{"compound": "La8Ge5Se", "space_group": "I-4", "system": "(101) surface", "method": "r2SCAN", "surface energy [J/m²]": 0.9}
{"compound": "tetragonal CaNi4In6", "space_group": "No. 121", "system": "(110) facet, spin-restricted", "method": "r2SCAN", "surface energy [J/m²]": 1.1}
{"compound": "tetragonal Os2Si3", "space_group": "No. 116", "system": "(112) facet", "method": "r2SCAN", "surface energy [J/m²]": 2.3}
{"compound": "triclinic Cu3Mo2O9", "space_group": "No. 2", "system": "(121) facet", "method": "r2SCAN", "surface energy [J/m²]": 0.4}
{"compound": "tetragonal BaPt2As2", "space_group": "No. 129", "system": "(110) facet", "method": "r2SCAN", "surface energy [J/m²]": 0.7}
{"compound": "γ2-Mn5Al8", "space_group": "No. 160", "system": "(11-20) facet", "method": "r2SCAN", "surface energy [J/m²]": 1.4}
{"compound": "monoclinic Cu2Al2Te3Se", "space_group": "No. 5", "system": "(210) facet", "method": "r2SCAN+rVV10", "surface energy [J/m²]": 0.6}
{"compound": "Sr3Rh4Pb13", "space_group": "Pm-3n", "system": "(110) surface", "method": "r2SCAN", "surface energy [J/m²]": 0.7}
{"compound": "monoclinic Tl3S2", "space_group": "No. 6", "system": "(101) facet", "method": "r2SCAN+rVV10", "remark": "perhaps lowered by a distortion", "surface energy [J/m²]": 0.4}
{"compound": "orthorhombic CaCo5P3", "space_group": "No. 63", "system": "(001) facet", "method": "r2SCAN", "surface energy [J/m²]": 1.7}
{"compound": "digenite (Cu9S5)", "system": "(10-11) facet", "method": "PBEsol", "remark": "perhaps lowered by a distortion", "surface energy [J/m²]": 0.3}
{"compound": "orthorhombic GdPdZn2", "space_group": "No. 63", "system": "(112) facet", "method": "r2SCAN", "surface energy [J/m²]": 1.2}